Calculated properties

[PBE0-D3(BJ)/SMD//B3LYP-D4] aqueous cleavage of the Ge-O bond of Ge(GeH3)3-OGeH3 (a cluster model of germanium's native oxide) by F⁻, explicit solvation by 3 further H2O, 1 mol dm⁻³ etchant, by an associative mechanism (remark: this method missed its lab check; rough, as its top isn't a saddle): Gibbs energy barrier at 25 °C (largest rise from the reactants or any minimum reached first) = 84.0 kJ/mol, log10 of the Eyring rate per bond in s⁻¹ (25 °C, 1 mol/L of etchant) = -1.9
[r2SCAN+rVV10//rev-vdW-DF2] dissociation of adsorbed SiH₂I₂ into adsorbed SiH₂I and adsorbed I on the Si-terminated (011) surface of IrSi (b < a < c setting) precovered with 7.6 Si per nm², slab cell with a surface area of 1.57 nm² (remark: the same calculation in rev-vdW-DF2 missed its lab check on clean surfaces' barriers; the surface itself rearranges; DFT didn't follow the whole path): reverse activation barrier from the separately adsorbed products = 1.39 eV
[PW6B95-D3(BJ)//ωB97X-D3(BJ)] the gas-phase oxidative addition Ir(CH2CHCH2)(CO)2 + SiH4 → IrH(CH2CHCH2)(SiH3)(CO)2 (remark: the same calculation in ωB97M-V missed its lab check on transition metals' reaction enthalpies): reaction enthalpy at 298 K = -61.1 kJ/mol
[r2SCAN meta-GGA] Sn-doped InN (P63mc, 1.39% of In sites substituted, 4.5×10²⁰ cm⁻³), periodically repeated neutral impurity with 3m point symmetry, at the pure host's r2SCAN lattice constants (remark: not checked against measurements): mean nearest-neighbor distance of Sn = 2.090 Å, shortest nearest-neighbor distance of Sn = 2.088 Å, longest nearest-neighbor distance of Sn = 2.094 Å, displacement of Sn from the lattice site = 0.00 Å, mean nearest-neighbor distance of the replaced atom in the undoped host = 2.163 Å
[r2SCAN meta-GGA] monoclinic ZrO2 [P21/c], Ga on Zr's site next to Sr on Zr's site, charge -3: Bader charge of O (mean over 2 atoms 3.2 Å from the defect's centre) = -1.35 e, Bader charge of O (mean over 2 atoms 3.3 Å from the defect's centre) = -1.29 e, Bader charge of O (one atom 3.4 Å from the defect's centre) = -1.30 e, Bader charge of O (one atom 3.5 Å from the defect's centre) = -1.35 e, Bader charge of O (one atom 3.9 Å from the defect's centre) = -1.35 e, Bader charge of O (one atom 4.0 Å from the defect's centre) = -1.36 e
[RPBE + defect scattering theory] AlCu [No. 12], H interstitial defect next to a missing Cu atom, V_Cu(4i) whose nearest neighbor is Al at 2.49 Å, β = 125° (remark: not checked against measurements): residual resistivity in the dilute limit (averaged over directions) = 6.66 μΩ cm per at.%
[B3LYP-D4/C-PCM] first activated complex in the acid hydrolysis with H₃O⁺ of the Si-N bond of silicon nitride cluster SiF₃-N(SiH₃)₂ in water, no further explicit waters, etchant at 1 mol/L, associative path; at this point: Si-O forms: Si-N distance (bond to the leaving group) = 1.770 Å, magnitude of the imaginary frequency = 84 cm-1, Si-O distance (forming bond) = 2.799 Å, angle between the forming bond and the bond to the leaving group = 68 degrees
[rev-vdW-DF2] CF₂C(O)O/Ir(100) adsorption system (remark: this method missed its lab check): formation energy (against H2O(g), CH4(g), HF(g) and H2(g)) = 3.62 eV
[r2SCAN meta-GGA] Sb on Zr's site in amorphous Ru50Zr50, mean over sites (remark: a learned potential made the glass): Bader charge of Sb = -0.23 e, Bader volume of Sb = 21.6 Å³, magnetic moment of Sb = 0 μB, distance from Sb to its nearest atom = 2.68 Å
[HSE06 on r2SCAN geometries] amorphous In-Ga-Zn oxide (In:Ga:Zn = 1:4:1), O atom (bonded to 3 Ga; to 2 Ga without the defect; 3.00 Å from the defect) at interstitial H (charge +1; as a hydroxyl; nearest metals Zn at 2.5 Å, Ga at 2.6 Å, In at 2.6 Å, Ga at 2.8 Å and Ga at 2.8 Å) (remark: such values missed their lab check; a learned potential made the glass; includes a lasting rearrangement of the glass): quadrupole coupling C_Q of ¹⁷O = 6.65 MHz
[r2SCAN molecular dynamics] TiN(111), with a full layer of O in the places of the next N, recoil ejection of N from the surface, N atom 2.18 Å below the topmost atom, with 6 N-Ti bonds to the surface, 18.31 eV recoil along the outward surface normal, 0.93 nm² cell, 0 K, single trajectory: magnetic moment within the N's atomic spheres (at 3.46 fs) = 0.00 μB, magnetic moment within the N's atomic spheres (at 7.37 fs) = 0.00 μB, magnetic moment within the N's atomic spheres (at 11.29 fs) = 0.00 μB, magnetic moment within the N's atomic spheres (at 16.64 fs) = 0.00 μB, magnetic moment within the N's atomic spheres (at 22.4 fs) = 0.00 μB, magnetic moment within the N's atomic spheres (at 28.17 fs) = 1.00 μB
[optB88-vdW//rev-vdW-DF2] AlBrCl₂ on the Al-terminated (110) surface of D0₂₃ ZrAl₃ (remark: the same calculation in rev-vdW-DF2 missed its lab check on binding energies): harmonic free energy of adsorption at 10 Pa (200 °C) = -0.92 eV, harmonic free energy of adsorption at 10 Pa (300 °C) = -0.66 eV, harmonic free energy of adsorption at 10 Pa (400 °C) = -0.40 eV